According to DFT (LDA), tin on the antimony site (Sn(Sb)) (3-fold site) in YSb4Te7 in P-3m1 (site fraction 1/12) has a N(E) within ~0.4 eV of EF of 0.347 states/eV per atom.
According to DFT-PBEsol, a neutral vacancy on the selenium sublattice (V(Se)) in Sc10As3Se3 in P-62m (supercell of 32 atoms) has a N(E) within ~0.4 eV of EF of 0.819 states/eV per atom.
According to r2SCAN+rVV10, a neutral interstitial hydrogen atom (H(i)) in nickel indium antimonide Ni6InSb in P-6m2 (supercell of 24 atoms) has a N(E) within ~0.4 eV of EF of 0.757 states/eV per atom.
According to DFT (LDA), B2 W0.5Mo0.5 in Pm-3m has a N(E) within ~0.4 eV of EF of 0.557 states/eV per atom.
According to OFR2, a neutral vacancy on the iron sublattice (V(Fe)) (site 1 of 2) in iron rhodium antimonide Fe3RhSb8 in P2/m (supercell of 24 atoms) (remark: doubtful) has a N(E) within ~0.4 eV of EF of 0.549 states/eV per atom, a spin polarization ratio near the Fermi energy of 0.88 %, a cell spin magnetic moment of 1.545 μ_B and a largest on-site spin moment of 0.695 μ_B.
At the DFT-HSE06 level, a neutral Cr interstitial in FrCrN2 in Fd-3m (32-atom cell) shows a N(E) within ~0.4 eV of EF of 0.151 states/eV per atom, a spin polarization ratio near the Fermi energy of 99.92 %, a cell spin magnetic moment of 12 μ_B and a largest on-site spin moment of 2.997 μ_B.
According to DFT-r2SCAN, a neutral germanium-on-vanadium antisite (Ge(V)) (site 1 of 4) in vanadium tungsten germanide V6WGe in Amm2 (supercell of 32 atoms) has a N(E) within ~0.4 eV of EF of 0.763 states/eV per atom.
According to DFT-r2SCAN, lithium on the gallium site (Li(Ga)) (site 1 of 3) in intermetallic Sr2Pd3AuGa4 in P-4m2 (site fraction 1/16) has a N(E) within ~0.4 eV of EF of 0.467 states/eV per atom.
According to HISS, Ag substituting for Ni in Hf2NiAsP in P63/mmc (1 in 6) has a N(E) within ~0.4 eV of EF of 0.215 states/eV per atom.
According to DFT-PBEsol, a neutral antimony-on-arsenic antisite (Sb(As)) (site 3 of 3) in In4Ga2As3Sb3 in Pm (supercell of 24 atoms) has a N(E) within ~0.4 eV of EF of 0.074 states/eV per atom.
According to r2SCAN+SOC, a neutral calcium-on-barium antisite (Ca(Ba)) (4-fold site) in intermetallic Ba3CaMg in Cmcm (supercell of 30 atoms) has a N(E) within ~0.4 eV of EF of 1.340 states/eV per atom.
According to DFT-r2SCAN, W substituting for Au (next to 9 Au and 3 Sn) in Au5Sn in R32 (1 in 20) has a N(E) within ~0.4 eV of EF of 0.350 states/eV per atom.
According to HISS, a neutral vacancy on the zinc sublattice (V(Zn)) in intermetallic BaSr2Zn in C2/m (supercell of 32 atoms) has a N(E) within ~0.4 eV of EF of 0.891 states/eV per atom.
According to mBEEF, intermetallic Ag23AuSn8 in P4/mmm (remark: doubtful) has a N(E) within ~0.4 eV of EF of 0.277 states/eV per atom.
At the r2SCAN+SOC level, a neutral vacancy on the gallium sublattice (V(Ga)) in yttrium gallium silicide Y2GaSi2 in P4/mbm (supercell of 30 atoms) shows a N(E) within ~0.4 eV of EF of 0.338 states/eV per atom.
At the optB88-vdW level, a neutral H interstitial in Mg2Ir5CoB2 in P4/mbm (40-atom cell) shows a N(E) within ~0.4 eV of EF of 0.546 states/eV per atom, a spin polarization ratio near the Fermi energy of -30.31 %, a cell spin magnetic moment of 9.353 μ_B and a largest on-site spin moment of 1.752 μ_B.
At the DFT-HSE06 level, TiNbW2Al12 in Pmmm shows a N(E) within ~0.4 eV of EF of 0.258 states/eV per atom.
At the optB88-vdW level, Sn substituting for Al in Y3AlN in Pm-3m (1 in 8) shows a N(E) within ~0.4 eV of EF of 0.420 states/eV per atom.
According to MS0, germanium on the aluminum site (Ge(Al)) in Cr4AlB6 MAB phase (site fraction 1/4) has a N(E) within ~0.4 eV of EF of 0.377 states/eV per atom.
At the DFT-HSE06 level, a neutral vacancy on the oxygen sublattice (V(O)) (next to 2 Bi and 1 Pt) in nickel platinum bismuth oxide NiPtBi2O8 in P2/m (supercell of 24 atoms) shows a N(E) within ~0.4 eV of EF of 0.089 states/eV per atom, a spin polarization ratio near the Fermi energy of 9.01 %, a cell spin magnetic moment of 3.533 μ_B and a largest on-site spin moment of 1.720 μ_B.
According to DFT-HSE06, Mn substituting for Ti (site 1 of 2) in Zr2Ti4NbN7 in Immm (25% Mn) has a N(E) within ~0.4 eV of EF of 0.277 states/eV per atom, a spin polarization ratio near the Fermi energy of -5.00 %, a cell spin magnetic moment of 4.429 μ_B and a largest on-site spin moment of 4.193 μ_B.
According to r2SCAN+SOC, calcium on the palladium site (Ca(Pd)) in delafossite PdCoO2 in R-3m (site fraction 1/7) has a N(E) within ~0.4 eV of EF of 0.188 states/eV per atom.
According to DFT-r2SCAN, a neutral N vacancy (next to 6 Zr) in Zr3TaN4 in R-3m (32-atom cell) has a N(E) within ~0.4 eV of EF of 0.349 states/eV per atom.
At the PBEsol+SOC level, intermetallic Np2Pd2In in P4/mbm (remark: not the ground state) shows a N(E) within ~0.4 eV of EF of 2.409 states/eV per atom, a largest on-site spin moment of 3.234 μ_B and a highest atom-resolved orbital moment mL in absolute value of 3.472 μ_B.